DFT results

GGA-PBEsol predicts that hexagonal SiP$_2$O$_7$ (#176) (+2% equibiaxial strain in (0001)) has an energy relative to the unstrained cell of 3.353 meV/atom and a mean in-plane stress, positive in tension of 2.745 GPa.